First-principles data

Compound; Symmetry; Case; Method; Remark; Result
(101̄1)-oriented Zr₂AlN MAX phase surface; -; -; r²SCAN; -; work function 3.86 eV
Ta2CTe2; P-3m1; -; vdW-DF-cx; -; "density 10.88 g/cm³; energy above competing phases -17 meV/atom; states at Fermi level 0.16 per eV per atom"
antifluorite Mg₂C; -; -; r²SCAN; no self-trapped carrier was found; hole self-trapping energy 0.00 eV
In₂Ti₂O₇; Fd3̄m; -; G0W0 from r²SCAN (with r²SCAN's spin-orbit coupling added); -; "calculated least direct gap by G0W0 with spin-orbit coupling 2.25 eV; calculated excess of the least direct gap over the band gap by G0W0 with spin-orbit coupling 0.20 eV"
AlMoO₃; P2₁/m; -; r²SCAN+U; -; "shear modulus 62 GPa; Young's modulus 160 GPa"
(101)-oriented La₃AuO surface; Pnma; -; r²SCAN; -; surface energy 0.93 J/m²
ZrTiS₆; Pm; -; optB86b-vdW; -; formation energy -1.20 eV per atom
CuCrAs₂S₆; C2/c; -; r²SCAN+rVV10; -; "density 3.78 g/cm³; energy above competing phases 159 meV/atom; cohesive energy 3.53 eV/atom"
Cu₂GeSeS₂; Imm2; V_Cu (q = 0), Cu-rich regime; r²SCAN; -; formation energy 0.46 eV
Ca4Zr4SnGe7O28; P1; -; r²SCAN; -; bulk modulus 122 GPa
In4As3P; Pmm2; -; HSE06 with spin-orbit coupling; -; "excess of the least direct gap over the band gap by HSE06 with spin-orbit coupling 0.00 eV; narrowing of HSE06's band gap by spin-orbit coupling 0.10 eV"
(202̄3)-oriented NiAs-type TiSb surface; -; -; GGA-PBEsol; -; work function 4.24 eV
BaAu2Ge2; I4/mmm; neutral Au vacancy, Au-rich; r²SCAN; -; formation energy 0.61 eV
Y₂HfO₅; Cmcm; -; a fit to the RPA's screening (on r²SCAN's bands); -; inverse range of the screening 1.36 Å⁻¹
K2ZnTe2; Ibam; -; r²SCAN+rVV10; -; volume 34.8 Å³ per atom
AgZn₂GaSe₄; I4̄2m; -; HSE; -; calculated band gap 1.84 eV